Mg3VO4 (space group P2/c, no. 13) (-3.6% biaxial strain in the (100) plane) was studied in r2SCAN, where its total magnetic moment per atom equals 0.0 Bohr magnetons per atom.

Within LDA (VWN), Cu3P (space group P6_322, no. 182) is found to have a DOS within ~0.2 eV of E_F of 0.374 states/eV per atom.

Sr2TeI2 (space group R-3m, no. 166) was studied in LDA (remark: without LO-TO splitting), where its ω_max(Γ) equals 156 1/cm.

Ir2RhAl3 (space group Cmmm, no. 65) (+2% biaxial strain in the (001) plane) was studied in TPSS, where its DOS within ~0.2 eV of E_F equals 0.380 states/eV per atom.

YSc2In2N5 (space group Cm) was studied in r2SCAN+D3(BJ) (remark: doubtful: it includes the strain energy of another functional's geometry), where its formation energy from the elements equals -1.3 eV per atom.

Within PBEsol, Rb2MoO2S2 (space group C2/c) is found to have a computed band gap of 2.1 eV.

MnP-type NiSi (+2% uniaxial strain along [100]) was studied in r2SCAN, where its lowest zone-centre optic mode frequency (negative when imaginary) equals 163.7 1/cm.

Within PBEsol, LiScO2 (space group I4_1/amd, no. 141) (remark: without LO-TO splitting) is found to have an ω_max(Γ) of 512 1/cm.